## MoOBr3 (P21/c)
r2SCAN+U+rVV10 results
mean local plus induced spin moment per Mo atom: 1 μ_B

## Ba₂CuMoO₆ (I4/mmm, no. 139)
r2SCAN+U results
mean local plus induced spin moment per Cu atom: 1 μ_B

## Cs2MnVSe4 (Fddd)
r²SCAN results
mean local plus induced spin moment per Mn atom: 4.5 μ_B
mean local plus induced spin moment per V atom: 0.52 μ_B

## PdCrTaO₆ (P4₂nm, no. 102)
r2SCAN+U results
mean local plus induced spin moment per Cr atom: 3 μ_B

## YMg₅ (P4/mmm, no. 123)
r²SCAN results
mean local plus induced spin moment per Y atom: 0.49 μ_B

## C22H24CuN6O10 (P-1)
r2SCAN+rVV10 results
mean local plus induced spin moment per Cu atom: 1 μ_B

## Bi2FeF8 (C2/m)
r2SCAN+U+rVV10 results
mean local plus induced spin moment per Fe atom: 4 μ_B

## MnGaF₅ (C2/c, no. 15)
r2SCAN+U results
mean local plus induced spin moment per Mn atom: 5 μ_B

## Sr₂YRhO₆ (Fm3̄m, no. 225)
r²SCAN results
mean local plus induced spin moment per Rh atom: 1.99 μ_B

## CrMo₂Se₂S₄ (R3m, no. 160)
r²SCAN results
mean local plus induced spin moment per Cr atom: 1.54 μ_B

## ilmenite-type sodium manganese trichloride
r2SCAN+U results
mean local plus induced spin moment per Mn atom: 5 μ_B

## SrCaCuO₂Br₂ (I4mm, no. 107)
r²SCAN results
mean local plus induced spin moment per Cu atom: 0.63 μ_B